Calculated properties

| Compound | Space group | System | Functional | Mass-weighted atomic displacement between the relaxed +2 and +1 charge states [amu^½ Å] | Largest single-atom relaxation between charge states +2 and +1 [Å] |
|---|---|---|---|---|---|
| monoclinic hafnium(IV) oxide | P2<sub>1</sub>/c, monoclinic | interstitial W atom, overall spin moment 0 μB when the defect charge is +2, 1 μB when it is +1 | DD-r²SCAN | 6.47 | 0.36 |